Relaxed structures from a DFT study of these cases:
- N on C's site with added H near the interface of nitrided SiO2 on the polar faces of 4H-SiC
- N on C's site near the interface of nitrided SiO2 on the polar faces of 4H-SiC

They can include metastable forms and reference structures, such as a clean host or a free molecule. Learned potentials proposed many of the starting structures, and made any amorphous part.

A periodic cell (C82H4N14O62Si122, charge +1, net moment 1 μB), relaxed in r2SCAN:
284
Lattice="11.0972 0 0 -0.4268 11.089 0 -0.4669 -0.38 26.8402" pbc="T T T"
C 7.983 0.689 0.547
C 2.023 2.044 0.718
C 6.336 6.499 0.75
C 3.281 7.272 0.687
C 0.203 7.932 0.678
C 10.126 2.926 0.798
N 5.001 1.362 0.931
C 1.211 5.04 0.866
N 8.365 8.772 0.882
N 5.398 9.554 0.871
N 2.445 10.235 0.946
N 10.539 10.957 0.9
N 7.09 3.592 0.974
N 4.189 4.265 0.978
N 9.244 5.808 1.006
Si 7.098 9.996 1.247
Si 9.726 1.123 1.305
Si 6.678 1.887 1.349
Si 5.022 7.837 1.271
Si 1.99 8.532 1.32
Si 10.038 9.272 1.281
Si 1.572 0.31 1.354
Si 3.753 2.571 1.362
Si 0.76 3.314 1.426
Si 8.772 4.12 1.426
Si 5.838 4.761 1.431
Si 2.941 5.498 1.421
Si 8.041 7.061 1.395
Si 4.133 10.744 1.359
Si -0.164 6.233 1.456
C 9.683 1.119 3.22
C 6.707 1.842 3.245
C 4.989 7.758 3.195
C 1.99 8.474 3.22
C 10.114 9.219 3.198
C 7.123 10.015 3.184
C 1.572 0.356 3.256
C 3.709 2.573 3.269
C 0.743 3.315 3.301
C 8.827 4.072 3.298
C 5.852 4.813 3.302
C 2.88 5.545 3.293
C -0.124 6.269 3.312
C 7.972 7.041 3.273
C 4.135 10.72 3.257
Si 0.711 9.703 3.842
Si 8.831 10.471 3.837
Si 6.272 0.127 3.875
Si 3.279 0.853 3.892
Si 0.298 1.587 3.885
Si 8.404 2.339 3.887
Si 5.426 3.076 3.896
Si 2.452 3.814 3.912
Si 10.542 4.545 3.917
Si 7.553 5.314 3.915
Si 4.581 6.049 3.9
Si 1.587 6.765 3.896
Si 9.681 7.518 3.891
Si 6.694 8.284 3.852
Si 3.706 8.988 3.855
C 0.71 9.68 5.74
C 6.267 0.129 5.783
C 3.268 0.855 5.819
C 0.31 1.581 5.809
C 8.413 2.338 5.787
C 5.431 3.082 5.789
C 2.449 3.823 5.802
C 10.548 4.552 5.8
C 7.557 5.311 5.799
C 4.58 6.054 5.793
C 1.584 6.765 5.79
C 9.678 7.514 5.78
C 6.691 8.273 5.767
C 3.704 8.99 5.771
C 8.83 10.467 5.751
Si 1.56 0.288 6.31
Si 9.684 1.096 6.388
Si 6.705 1.851 6.415
Si 3.729 2.6 6.41
Si 0.742 3.334 6.408
Si 8.833 4.074 6.405
Si 5.855 4.819 6.418
Si 2.88 5.554 6.413
Si -0.134 6.291 6.402
Si 7.971 7.036 6.411
Si 4.993 7.775 6.413
Si 2.007 8.477 6.403
Si 10.095 9.227 6.389
Si 7.12 9.989 6.399
Si 4.137 10.714 6.406
N 1.483 -0.017 8.152
C 9.724 1.103 8.272
C 6.714 1.864 8.309
C 3.815 2.675 8.286
C 0.717 3.431 8.288
C 8.834 4.086 8.281
C 5.878 4.849 8.309
C 2.888 5.569 8.297
C -0.148 6.331 8.281
C 7.978 7.044 8.308
C 4.993 7.787 8.309
C 2.002 8.467 8.309
C 10.084 9.227 8.291
C 7.117 10.002 8.299
C 4.102 10.742 8.308
H 1.729 0.998 8.451
Si 7.991 0.632 8.939
Si 10.105 2.852 8.88
Si 7.139 3.602 8.942
Si 1.156 5.16 8.901
Si 9.264 5.809 8.937
Si 6.282 6.563 8.949
Si 8.387 8.759 8.94
Si 2.447 10.138 8.948
Si 10.483 10.906 8.928
Si 5.002 1.381 8.953
Si 2.153 2.524 9.024
Si 4.194 4.382 8.959
Si 3.3 7.27 8.96
Si 0.276 8.015 8.952
Si 5.412 9.504 8.95
C 10.094 2.853 10.726
C -0.094 -0.082 10.809
C 7.994 0.647 10.833
C 4.992 1.388 10.843
C 2.06 2.13 10.8
C 7.142 3.613 10.838
C 1.165 5.139 10.763
C 9.273 5.815 10.841
C 6.28 6.565 10.845
C 8.415 8.794 10.833
C 5.412 9.502 10.847
C 2.414 10.249 10.835
C 4.161 4.358 10.868
C 3.282 7.289 10.867
C 0.277 8.032 10.859
Si 0.719 3.382 11.195
Si 9.714 1.161 11.44
Si 1.596 0.42 11.492
Si 6.706 1.89 11.453
Si 3.731 2.639 11.508
Si 8.867 4.082 11.455
Si 5.878 4.845 11.499
Si 2.85 5.563 11.51
Si -0.126 6.297 11.509
Si 7.992 7.064 11.45
Si 4.989 7.768 11.505
Si 1.98 8.507 11.493
Si 10.12 9.292 11.481
Si 7.12 10.014 11.463
Si 4.142 10.746 11.464
C 0.732 3.36 12.91
C 9.733 1.185 13.335
C 6.688 1.901 13.319
C 8.001 7.077 13.311
C 7.111 10.026 13.346
C 4.135 10.731 13.35
C 3.699 2.637 13.401
C 8.904 4.068 13.373
C 5.911 4.852 13.41
C 2.828 5.525 13.443
C 4.97 7.742 13.425
C 1.969 8.509 13.371
C 10.115 9.334 13.385
C 1.597 0.439 13.481
C -0.127 6.275 13.459
Si 0.361 1.858 13.915
Si 8.411 2.373 13.938
Si 2.217 3.76 13.922
Si -0.377 4.407 13.939
Si 7.667 5.352 13.944
Si 3.685 9.003 13.937
Si 6.257 0.177 13.956
Si 3.339 0.908 14.018
Si 5.436 3.148 14.017
Si 9.677 7.606 13.972
Si 6.701 8.282 13.985
Si 8.805 10.571 13.953
Si 4.556 5.981 14.076
Si 1.57 6.757 14.099
Si 0.721 9.766 14.076
C 0.739 3.312 15.226
H 6.712 8.279 15.465
O 3.64 0.981 15.64
O 8.396 2.199 15.574
O 7.958 5.479 15.554
O 3.486 8.972 15.558
O 8.557 10.752 15.586
N 6.301 0.422 15.697
O 4.553 5.691 15.712
N 9.502 7.809 15.679
N 5.388 3.117 15.772
N 0.738 9.457 15.82
N 1.64 6.827 15.87
Si 7.925 0.764 16.209
Si 5.059 1.476 16.312
H 0.727 3.278 16.315
Si 2.137 8.47 16.31
Si 8.991 6.351 16.448
O 10.367 5.476 16.696
Si -0.621 8.809 16.71
Si 5.02 4.51 16.756
Si 0.618 6.285 17.188
O 6.139 5.188 17.72
O 0.036 7.715 17.727
O 7.913 0.874 17.786
O 3.924 3.943 17.848
O 8.232 6.798 17.771
O 2.597 8.455 17.833
O 9.76 9.722 17.833
O 4.904 1.525 17.925
Si 6.883 6.364 18.541
O 1.167 5.677 18.607
O 5.958 7.685 18.7
O 0.288 0.669 18.842
Si 4.001 2.602 18.774
O 2.518 2.007 18.99
Si 10.014 10.49 19.232
Si 7.622 0.393 19.296
O 6.031 10.348 19.34
Si 2.473 8.871 19.378
O 2.082 10.439 19.395
Si 1.726 0.756 19.593
O 9.007 -0.228 19.806
Si 5.539 8.843 19.757
O 7.444 5.814 19.944
Si 0.69 6.384 20.033
O 3.95 8.782 20.011
O 10.149 6.22 20.12
O 1.434 7.846 20.1
O 7.411 1.745 20.151
O 4.641 2.818 20.232
O -0.373 9.815 20.563
Si 8.813 5.524 20.76
O 8.934 3.897 20.879
O 1.414 0.871 21.193
O 6.233 8.442 21.154
Si 7.926 2.713 21.357
O 1.204 5.648 21.387
Si 5.137 2.614 21.754
Si 0.211 10.67 21.838
O 6.555 3.382 21.93
O 5.439 1.067 22.157
O 8.578 6.148 22.223
O 7.59 10.426 22.166
O 8.662 1.833 22.507
Si 6.605 9.202 22.514
O 10.526 0.028 22.788
O 3.987 3.109 22.761
O 1.265 9.894 22.797
Si 8.972 0.322 23.006
Si 1.299 5.771 22.991
O 5.306 9.801 23.259
O 2.354 6.91 23.441
Si 5.275 0.231 23.534
O 1.83 4.362 23.549
Si 7.728 6.61 23.494
O 7.338 8.164 23.469
O 6.393 5.705 23.661
O -0.096 6.117 23.725
O 3.715 0.219 23.874
Si 3.184 3.653 24.041
Si 2.036 10.345 24.157
O 8.621 0.006 24.575
O 4.59 7.311 24.715
O 6.132 0.862 24.782
O 4.197 4.673 24.786
Si 5.296 5.852 24.826
O 8.633 6.518 24.812
Si 2.991 7.513 24.788
O 2.569 9.047 24.937
O 1.505 0.116 25.131
O 2.646 2.528 25.077
Si 10.126 6.038 25.082
O -0.058 2.143 25.21
O 8.262 2.363 25.354
Si 7.595 0.859 25.507
O 9.986 4.457 25.462
Si 1.422 1.64 25.675
Si 9.731 2.9 25.814
O 2.518 6.684 26.115
O -0.287 7.129 26.113
O 6.135 5.841 26.205
H 0.788 4.66 26.616

A periodic cell (C82H4N14O62Si122, charge +2), relaxed in r2SCAN:
284
Lattice="11.0972 0 0 -0.4268 11.089 0 -0.4669 -0.38 26.8402" pbc="T T T"
C 7.983 0.694 0.544
C 2.023 2.049 0.715
C 6.338 6.503 0.746
C 3.281 7.278 0.684
C 0.203 7.938 0.676
C 10.127 2.931 0.794
N 5.002 1.367 0.929
C 1.212 5.046 0.864
N 8.368 8.778 0.884
N 5.4 9.56 0.869
N 2.445 10.241 0.947
N 10.54 10.962 0.901
N 7.091 3.597 0.975
N 4.19 4.271 0.977
N 9.245 5.813 1.008
Si 7.099 10.002 1.239
Si 1.573 0.316 1.345
Si 9.725 1.129 1.296
Si 6.68 1.892 1.341
Si 5.024 7.842 1.261
Si 1.99 8.539 1.315
Si 10.04 9.278 1.276
Si 3.752 2.577 1.35
Si 0.76 3.319 1.415
Si 8.774 4.124 1.419
Si 5.839 4.767 1.425
Si 2.942 5.505 1.413
Si 8.043 7.066 1.389
Si 4.135 10.75 1.351
Si -0.163 6.238 1.451
C 9.682 1.124 3.217
C 6.707 1.847 3.243
C 4.99 7.764 3.192
C 1.99 8.483 3.223
C 10.117 9.226 3.203
C 7.124 10.02 3.183
C 1.573 0.364 3.256
C 3.71 2.58 3.265
C 0.743 3.321 3.297
C 8.828 4.077 3.297
C 5.853 4.818 3.301
C 2.881 5.553 3.29
C -0.123 6.275 3.312
C 7.974 7.047 3.273
C 4.136 10.725 3.254
Si 6.695 8.288 3.845
Si 3.707 8.994 3.848
Si 0.713 9.714 3.843
Si 8.831 10.476 3.83
Si 6.273 0.131 3.868
Si 3.282 0.859 3.88
Si 0.296 1.594 3.872
Si 8.403 2.344 3.879
Si 5.427 3.081 3.887
Si 2.453 3.822 3.896
Si 10.542 4.55 3.908
Si 7.555 5.319 3.908
Si 4.582 6.055 3.891
Si 1.587 6.772 3.89
Si 9.683 7.524 3.885
C 6.268 0.132 5.782
C 3.274 0.865 5.815
C 0.305 1.592 5.802
C 8.411 2.341 5.785
C 5.431 3.085 5.788
C 2.449 3.833 5.793
C 10.549 4.555 5.8
C 7.559 5.314 5.798
C 4.581 6.058 5.791
C 1.584 6.775 5.792
C 9.681 7.52 5.781
C 6.692 8.275 5.766
C 3.706 8.995 5.77
C 0.715 9.701 5.758
C 8.831 10.47 5.75
Si 1.565 0.319 6.301
Si 9.679 1.098 6.38
Si 6.705 1.852 6.408
Si 3.727 2.61 6.384
Si 0.746 3.338 6.381
Si 8.832 4.074 6.398
Si 5.857 4.822 6.404
Si 2.881 5.563 6.4
Si -0.134 6.295 6.39
Si 7.972 7.04 6.404
Si 4.996 7.779 6.407
Si 2.01 8.488 6.398
Si 10.096 9.234 6.385
Si 7.121 9.99 6.394
Si 4.14 10.717 6.399
N 1.496 0.066 8.188
C 9.716 1.099 8.271
C 6.708 1.862 8.308
C 3.785 2.651 8.28
C 0.735 3.38 8.283
C 8.838 4.081 8.279
C 5.879 4.838 8.302
C 2.886 5.571 8.296
C -0.149 6.318 8.276
C 7.979 7.04 8.306
C 4.993 7.785 8.308
C 1.998 8.482 8.31
C 10.093 9.227 8.291
C 7.119 9.998 8.297
C 4.106 10.742 8.306
H 1.686 0.982 8.589
Si 7.983 0.627 8.94
Si 10.091 2.839 8.886
Si 7.142 3.594 8.943
Si 1.158 5.175 8.903
Si 9.259 5.803 8.939
Si 6.281 6.563 8.95
Si 8.387 8.757 8.942
Si 10.462 10.904 8.939
Si 5.008 1.369 8.959
Si 4.205 4.403 8.962
Si 3.3 7.28 8.963
Si 0.278 8.013 8.957
Si 5.416 9.499 8.951
Si 2.462 10.141 8.961
Si 2.182 2.62 9.059
C 10.081 2.845 10.727
C -0.099 -0.087 10.815
C 7.991 0.641 10.834
C 4.994 1.379 10.843
C 2.05 2.11 10.76
C 7.139 3.608 10.836
C 1.162 5.131 10.759
C 9.271 5.81 10.84
C 6.277 6.559 10.844
C 8.413 8.789 10.834
C 5.411 9.496 10.848
C 2.414 10.248 10.842
C 4.156 4.35 10.866
C 3.28 7.285 10.867
C 0.276 8.027 10.86
Si 0.69 3.381 11.191
Si 9.706 1.153 11.45
Si 1.587 0.4 11.506
Si 6.709 1.885 11.46
Si 3.747 2.625 11.509
Si 8.858 4.08 11.46
Si 5.879 4.841 11.503
Si 2.848 5.562 11.518
Si -0.131 6.294 11.515
Si 7.99 7.059 11.454
Si 4.989 7.763 11.511
Si 1.978 8.5 11.501
Si 10.115 9.282 11.49
Si 7.119 10.007 11.469
Si 4.145 10.737 11.473
C 0.746 3.342 12.901
C 9.733 1.178 13.339
C 6.689 1.895 13.32
C 8 7.071 13.311
C 7.11 10.019 13.349
C 3.696 2.627 13.391
C 8.906 4.06 13.372
C 5.911 4.845 13.408
C 2.828 5.518 13.442
C 4.97 7.735 13.425
C 1.97 8.501 13.372
C 10.114 9.327 13.387
C 4.136 10.724 13.352
C 1.598 0.432 13.476
C -0.126 6.266 13.457
Si 0.361 1.848 13.916
Si 8.41 2.367 13.945
Si 2.221 3.753 13.92
Si -0.373 4.399 13.933
Si 7.668 5.346 13.948
Si 3.685 8.996 13.943
Si 6.258 0.171 13.964
Si 3.341 0.898 14.02
Si 5.438 3.142 14.02
Si 9.676 7.599 13.979
Si 6.701 8.275 13.991
Si 8.803 10.563 13.961
Si 4.557 5.976 14.08
Si 1.57 6.751 14.106
Si 0.72 9.753 14.082
C 0.742 3.303 15.216
H 6.71 8.27 15.47
O 3.639 0.979 15.637
O 8.396 2.194 15.577
O 7.961 5.471 15.553
O 3.484 8.968 15.559
O 8.554 10.748 15.588
N 6.3 0.42 15.699
O 4.55 5.685 15.71
N 9.5 7.803 15.679
N 5.381 3.113 15.768
N 0.737 9.45 15.819
N 1.642 6.82 15.87
Si 7.923 0.76 16.22
Si 5.057 1.473 16.318
H 0.725 3.273 16.304
Si 2.138 8.463 16.318
Si 8.993 6.343 16.454
O 10.373 5.468 16.684
Si -0.624 8.804 16.715
Si 5.019 4.508 16.762
Si 0.62 6.276 17.193
O 6.141 5.187 17.716
O 0.036 7.707 17.723
O 7.909 0.874 17.792
O 3.921 3.939 17.846
O 8.234 6.791 17.772
O 2.599 8.445 17.837
O 9.76 9.719 17.833
O 4.902 1.525 17.926
Si 6.883 6.362 18.547
O 1.167 5.669 18.608
O 5.96 7.684 18.699
O 0.288 0.664 18.841
Si 3.998 2.601 18.781
O 2.517 2.003 18.987
Si 10.014 10.487 19.236
Si 7.62 0.39 19.305
O 6.027 10.346 19.341
Si 2.473 8.866 19.384
O 2.082 10.434 19.387
Si 1.726 0.751 19.593
O 9.005 -0.235 19.806
Si 5.54 8.84 19.76
O 7.445 5.81 19.945
Si 0.69 6.378 20.038
O 3.951 8.777 20.014
O 10.151 6.216 20.118
O 1.433 7.841 20.098
O 7.413 1.744 20.155
O 4.641 2.822 20.232
O -0.372 9.809 20.563
Si 8.815 5.522 20.763
O 8.935 3.896 20.882
O 1.418 0.864 21.192
O 6.237 8.441 21.154
Si 7.927 2.714 21.362
O 1.207 5.644 21.39
Si 5.137 2.618 21.756
Si 0.212 10.665 21.839
O 6.556 3.383 21.932
O 5.434 1.069 22.156
O 8.58 6.151 22.224
O 7.586 10.43 22.167
O 8.665 1.835 22.512
Si 6.605 9.204 22.514
O 10.527 0.026 22.787
O 3.987 3.115 22.762
O 1.265 9.89 22.801
Si 8.974 0.322 23.004
Si 1.303 5.773 22.994
O 5.302 9.801 23.256
O 2.363 6.91 23.441
Si 5.272 0.231 23.531
Si 7.728 6.615 23.493
O 7.338 8.169 23.472
O 1.829 4.365 23.559
O 6.393 5.71 23.66
O -0.091 6.126 23.726
O 3.713 0.219 23.878
Si 3.186 3.657 24.042
Si 2.035 10.344 24.158
O 8.626 0.009 24.576
O 4.592 7.314 24.733
O 6.13 0.862 24.781
O 4.198 4.675 24.793
Si 5.298 5.853 24.826
O 8.632 6.522 24.814
Si 2.993 7.515 24.788
O 2.567 9.047 24.944
O 1.504 0.116 25.134
O 2.65 2.53 25.081
Si 10.126 6.044 25.077
O -0.058 2.146 25.207
O 8.259 2.369 25.355
Si 7.594 0.863 25.497
O 9.989 4.464 25.465
Si 1.423 1.642 25.666
Si 9.731 2.905 25.805
O 2.511 6.687 26.116
O -0.288 7.133 26.115
O 6.142 5.836 26.207
H 0.788 4.668 26.613

A periodic cell (C82H4N14O62Si122, charge +2), relaxed in r2SCAN:
284
Lattice="11.0972 0 0 -0.4268 11.089 0 -0.4669 -0.38 26.8402" pbc="T T T"
C 7.967 0.713 0.538
C 2.009 2.072 0.71
C 6.328 6.524 0.75
C 3.269 7.3 0.69
C 0.191 7.962 0.679
C 10.112 2.952 0.786
N 4.987 1.388 0.925
C 1.2 5.074 0.857
N 8.358 8.801 0.89
N 5.388 9.581 0.869
N 2.432 10.264 0.948
N 10.526 10.984 0.898
N 7.077 3.618 0.972
N 4.175 4.295 0.978
N 9.234 5.837 1.009
Si 7.087 10.024 1.239
Si 1.558 0.339 1.342
Si 9.706 1.15 1.286
Si 6.665 1.912 1.336
Si 3.738 2.599 1.347
Si 5.012 7.863 1.261
Si 1.976 8.563 1.32
Si 10.03 9.302 1.28
Si 4.122 10.771 1.348
Si 0.746 3.348 1.403
Si 8.761 4.147 1.414
Si 5.826 4.788 1.426
Si 2.928 5.528 1.416
Si 8.033 7.088 1.393
Si -0.174 6.263 1.452
C 9.658 1.147 3.2
C 6.689 1.867 3.239
C 4.979 7.783 3.193
C 1.977 8.511 3.233
C 10.11 9.253 3.211
C 7.111 10.04 3.185
C 1.556 0.395 3.253
C 3.695 2.602 3.26
C 0.727 3.355 3.279
C 8.813 4.101 3.293
C 5.84 4.838 3.301
C 2.866 5.577 3.294
C -0.134 6.303 3.313
C 7.966 7.069 3.277
C 4.124 10.745 3.252
Si 0.265 1.633 3.84
Si 6.685 8.308 3.847
Si 3.699 9.013 3.846
Si 8.819 10.5 3.827
Si 6.26 0.152 3.867
Si 3.271 0.881 3.872
Si 8.384 2.368 3.872
Si 5.41 3.101 3.886
Si 2.435 3.842 3.895
Si 10.527 4.579 3.905
Si 7.541 5.34 3.91
Si 4.569 6.073 3.893
Si 1.575 6.799 3.897
Si 9.674 7.551 3.893
Si 0.705 9.75 3.854
C 0.25 1.651 5.739
C 8.821 10.494 5.748
C 6.254 0.145 5.785
C 3.26 0.88 5.806
C 8.384 2.366 5.777
C 5.413 3.1 5.786
C 2.429 3.844 5.79
C 10.529 4.592 5.795
C 7.543 5.335 5.8
C 4.568 6.069 5.792
C 1.576 6.809 5.802
C 9.678 7.553 5.791
C 6.685 8.29 5.769
C 3.705 9.006 5.772
C 0.715 9.762 5.792
Si 1.514 0.432 6.256
Si 9.65 1.128 6.367
Si 6.685 1.869 6.408
Si 3.713 2.615 6.393
Si 0.712 3.369 6.38
Si 8.815 4.098 6.396
Si 5.841 4.829 6.412
Si 2.866 5.571 6.398
Si -0.141 6.322 6.403
Si 7.97 7.057 6.409
Si 4.993 7.782 6.406
Si 2.012 8.526 6.401
Si 10.098 9.269 6.394
Si 7.116 10.004 6.388
Si 4.125 10.721 6.391
N 1.357 0.574 8.137
C 9.658 1.127 8.259
C 6.686 1.862 8.308
C 3.713 2.576 8.281
C 0.712 3.357 8.274
C 8.816 4.098 8.276
C 5.841 4.813 8.309
C 2.871 5.539 8.287
C -0.135 6.325 8.289
C 7.987 7.05 8.311
C 5.004 7.764 8.314
C 2.019 8.491 8.328
C 10.144 9.281 8.3
C 7.148 9.999 8.294
C 4.163 10.712 8.317
H 1.617 10.937 8.336
Si 10.877 -0.086 8.932
Si 7.966 0.639 8.94
Si 2.01 2.168 8.881
Si 10.071 2.856 8.87
Si 7.125 3.592 8.941
Si 1.151 5.108 8.896
Si 9.267 5.808 8.939
Si 8.423 8.768 8.947
Si 4.996 1.365 8.964
Si 4.147 4.313 8.955
Si 6.286 6.531 8.953
Si 3.327 7.205 8.975
Si 0.291 8.02 8.979
Si 5.494 9.457 8.964
Si 2.822 9.864 9.186
C 2.044 2.037 10.719
C 10.087 2.832 10.716
C -0.087 -0.102 10.812
C 7.997 0.625 10.835
C 5.001 1.351 10.85
C 7.142 3.589 10.835
C 1.17 5.094 10.755
C 9.278 5.794 10.839
C 6.284 6.532 10.846
C 8.43 8.772 10.837
C 4.15 4.309 10.859
C 3.294 7.245 10.877
C 0.291 8.007 10.876
C 5.436 9.468 10.861
C 2.47 10.184 10.924
Si 0.727 3.325 11.161
Si 9.715 1.145 11.449
Si 1.598 0.383 11.506
Si 6.715 1.869 11.463
Si 3.712 2.586 11.476
Si 8.867 4.06 11.454
Si 5.873 4.809 11.497
Si 2.849 5.512 11.515
Si -0.119 6.258 11.512
Si 7.999 7.037 11.454
Si 5.005 7.73 11.524
Si 1.986 8.435 11.55
Si 10.129 9.269 11.492
Si 7.144 9.991 11.48
Si 4.199 10.725 11.528
C 0.751 3.31 12.881
C 9.74 1.157 13.338
C 6.696 1.873 13.324
C 8.009 7.048 13.311
C 3.696 2.594 13.375
C 8.912 4.039 13.365
C 5.913 4.819 13.402
C 2.834 5.486 13.442
C 4.982 7.709 13.433
C 1.982 8.462 13.403
C 10.126 9.305 13.391
C 7.125 9.998 13.359
C 4.159 10.697 13.388
C 1.611 0.396 13.481
C -0.116 6.238 13.457
Si 0.371 1.822 13.907
Si 8.419 2.349 13.944
Si 2.224 3.718 13.908
Si -0.363 4.366 13.917
Si 7.673 5.321 13.944
Si 6.278 0.153 13.985
Si 3.349 0.877 14.028
Si 5.435 3.118 14.012
Si 9.686 7.572 13.978
Si 6.715 8.251 13.997
Si 3.701 8.964 13.965
Si 8.818 10.544 13.968
Si 4.563 5.947 14.078
Si 1.576 6.71 14.122
Si 0.729 9.726 14.095
C 0.747 3.276 15.204
O 7.964 5.446 15.55
H 6.721 8.248 15.476
O 3.65 0.96 15.645
O 8.41 2.183 15.577
O 3.496 8.933 15.579
O 8.569 10.738 15.595
N 6.318 0.408 15.716
O 4.557 5.671 15.708
N 9.509 7.776 15.679
N 5.381 3.098 15.763
N 0.745 9.42 15.83
N 1.646 6.785 15.884
Si 7.942 0.753 16.229
Si 5.067 1.461 16.324
H 0.73 3.248 16.293
Si 2.142 8.429 16.329
Si 8.995 6.316 16.453
O 10.371 5.44 16.695
Si -0.621 8.777 16.722
Si 5.019 4.492 16.759
Si 0.618 6.246 17.206
O 6.136 5.173 17.72
O 0.036 7.68 17.731
O 7.931 0.874 17.799
O 3.914 3.926 17.837
O 8.23 6.772 17.766
O 2.599 8.415 17.848
O 9.76 9.693 17.838
O 4.911 1.52 17.932
Si 6.879 6.352 18.544
O 1.164 5.648 18.625
O 5.96 7.678 18.692
O 0.286 0.644 18.836
Si 3.995 2.593 18.778
O 2.517 1.985 18.981
Si 10.013 10.468 19.237
Si 7.624 0.384 19.308
O 6.028 10.343 19.331
Si 2.474 8.852 19.39
O 2.08 10.418 19.385
Si 1.724 0.735 19.588
O 9.005 -0.252 19.81
Si 5.542 8.836 19.753
O 7.439 5.81 19.947
Si 0.686 6.369 20.047
O 3.954 8.771 20.016
O 10.146 6.215 20.126
O 1.433 7.829 20.108
O 7.414 1.736 20.16
O 4.63 2.831 20.23
O -0.373 9.796 20.566
Si 8.808 5.524 20.767
O 8.929 3.898 20.885
O 6.244 8.443 21.147
O 1.414 0.855 21.187
Si 7.922 2.715 21.363
O 1.198 5.639 21.403
Si 5.126 2.628 21.754
Si 0.205 10.66 21.838
O 6.549 3.385 21.928
O 5.416 1.077 22.15
O 8.57 6.155 22.227
O 7.572 10.443 22.171
O 8.66 1.843 22.517
Si 6.594 9.211 22.509
O 10.518 0.026 22.782
O 3.981 3.134 22.762
O 1.255 9.89 22.807
Si 8.968 0.329 23.006
Si 1.295 5.784 23.004
O 5.284 9.805 23.241
O 2.355 6.923 23.445
Si 5.259 0.235 23.522
Si 7.718 6.626 23.493
O 7.326 8.18 23.47
O 1.821 4.379 23.578
O 6.384 5.721 23.664
O -0.099 6.144 23.732
O 3.702 0.228 23.877
Si 3.182 3.669 24.047
Si 2.024 10.354 24.161
O 8.622 0.019 24.579
O 4.583 7.326 24.74
O 6.122 0.866 24.769
O 4.194 4.686 24.801
Si 5.291 5.867 24.831
O 8.622 6.542 24.815
Si 2.983 7.53 24.793
O 2.558 9.062 24.952
O 1.491 0.13 25.133
O 2.647 2.537 25.08
Si 10.115 6.064 25.081
O -0.068 2.166 25.202
O 8.246 2.382 25.346
Si 7.583 0.875 25.49
O 9.974 4.482 25.463
Si 1.411 1.658 25.662
Si 9.717 2.923 25.798
O 2.498 6.705 26.123
O -0.301 7.157 26.118
O 6.136 5.856 26.211
H 0.78 4.707 26.607
